Calculated properties

TaRhNiCu in I-4m2 was studied in r2SCAN+rVV10, where its formation energy equals -0.36 eV per atom.
Within LDA, SrS3 in P-421m is found to have a formation energy of -1.24 eV per atom.
monoclinic SnSi4GeC4 in No. 8 was studied in HSE06, where its formation energy equals 0.20 eV per atom.
Within SevenNet-l3i5 (machine-learned potential), orthorhombic Cu2Ag3 in No. 71 is found to have a formation energy of 0.09 eV per atom.
LiSr2BiO in P4/mmm was studied in r2SCAN, where its formation energy equals -1.75 eV per atom.
Within HSE06, CaInAlCl6 in P312 is found to have a formation energy of -1.76 eV per atom.
Within optB86b-vdW, tetragonal CuGa2PSe2 in No. 119 (remark: doubtful: it includes the strain energy of another functional's geometry) is found to have a formation energy of -0.43 eV per atom.
Within PBEsol, tetragonal CuGaTe2 (copper gallium telluride) in No. 115 is found to have a formation energy of -0.23 eV per atom. When CuGaTe2 (I-42d) is measured, the formation enthalpy is -168.2 kJ/mol.